Calculated properties

With PET-OMat-S (machine-learned potential), we obtain for TaW (P2/m) a volume of 17.1 Å³ per atom.